First-principles data

| formula | space group | case | method | remark | total spin magnetic moment of the cell [μ_B] | largest atomic spin magnetic moment [μ_B] |
|---|---|---|---|---|---|---|
| ordered In₀.₅Ga₀.₅P₀.₅As₀.₅ | No. 156 | neutral indium monovacancy (V_{In}) (next to 4 As), 36-atom simulation cell | PBE+D4 | doubtful | 0.000 | 0.000 |
| rutile-type SiO₂ | - | fluorine substituting for oxygen (F_{O}), with 12.5% fluorine | DFT (PBEsol) | doubtful: the moment doesn't fit the electron count, so bands are partly filled on this k-mesh | 0.633 | 0.108 |
| BaSi₆N₈ | No. 44 | sulfur substituting for nitrogen (S_{N}) (site 3 of 3), site fraction 1/16 | AM05 | doubtful | 0.111 | 0.005 |
| K4ZnP2 | R-3m | neutral Zn vacancy, 28-atom cell | DFT (PBE) | - | 2 | 0.268 |
| GeSi₂O₆ | No. 5 | antimony substituting for germanium (Sb_{Ge}), site fraction 1/4 | DFT (r2SCAN) | - | 1 | 0.191 |
| InGaAlAs₃ | No. 156 | silicon substituting for aluminum (Si_{Al}), with 25% silicon | DFT (PBEsol) | doubtful | 0.370 | 0.046 |
| InAl₅As₆ | No. 8 | neutral aluminum monovacancy (V_{Al}) (site 4 of 5), 36-atom simulation cell | revPBE+D3(BJ) | doubtful | 0.276 | 0.102 |
| ScInN2 | R-3m | neutral N vacancy, 28-atom cell | DFT (PBEsol) | doubtful | 0.246 | 0.016 |
| ScBi₂FeO₆ | No. 146 | neutral bismuth monovacancy (V_{Bi}) (site 2 of 2), 30-atom simulation cell | DFT (PBEsol) | not the ground state; doubtful: the cell may not be fully relaxed | 6 | 1.730 |
| InAlN2 | P3m1 | neutral In vacancy (site 3 of 3), 36-atom cell | SCAN | - | 2.969 | 0.554 |
| sodalite-type Ca₄Al₆O₁₃ | - | neutral calcium monovacancy (V_{Ca}), 46-atom simulation cell | DFT (PBE) | doubtful | 0.478 | 0.359 |
| Cs₂LiInCl₄ | No. 99 | tellurium substituting for chlorine (Te_{Cl}) (next to 1 Li), site fraction 1/16 | DFT (PBEsol) | - | 1 | 0.347 |
| perovskite RbMnF3 | Pm-3m | Cr substituting for Mn, 1 in 8 | LDA+U | - | 1 | 4.665 |
| RbLi₂H₃ | No. 164 | magnesium substituting for lithium (Mg_{Li}), with 12.5% magnesium | DFT (r2SCAN) | doubtful | 0.208 | 0.009 |
| TlGaSSe | No. 187 | arsenic substituting for sulfur (As_{S}), site fraction 1/8 | DFT (LDA) | doubtful | 0.215 | 0.035 |
| ordered Hf₀.₂₅Zr₀.₂₅Ti₀.₅O₂ | No. 3 | tantalum substituting for titanium (Ta_{Ti}) (site 2 of 2), site fraction 1/4 | revPBE | - | 1 | 0.349 |